Computed values

Formula; Space group; System; Functional; Photon energy of the first bright exciton (counted from HSE06's gap) [eV]
Au1 Na3 S2; R-3c, #167; gap: HSE06; the Bethe-Salpeter equation (on r2SCAN's bands, from HSE06's gap); 3.32
Cu3TaTe4; P-43m; gap: HSE06; the Bethe-Salpeter equation (on r2SCAN's bands, from HSE06's gap); 2.12
Al1 Br4 Cu1; P-42c, #112; gap: HSE06; the Bethe-Salpeter equation (on r2SCAN's bands, from HSE06's gap); 3.36
H2 K2 O5 Te1; P-1, #2; gap: HSE06; the Bethe-Salpeter equation (on r2SCAN's bands, from HSE06's gap); 3.58
H1 In1 O5 Se1; P-1, #2; gap: HSE06; the Bethe-Salpeter equation (on r2SCAN's bands, from HSE06's gap); 4.29